DFT results

Calculations on La4AsPTe2 [Pmm2] with PET-MAD-S 1.6 (machine-learned potential) yield a V/N of 31.4 Å³ per atom.